Simulation summary

| formula | symmetry | method | average nearest-neighbor distance at the 6-coordinate Rb site [angstrom] |
|---|---|---|---|
| monoclinic CdRbCs2F6 | C2/m, No. 12 | PBEsol | 2.638 |
| monoclinic ScGaRb2O4 | P2/m, No. 10 | r2SCAN | 2.809 |
| RbNaTeBr4Cl2 | C2 | HSE06 | 3.468 |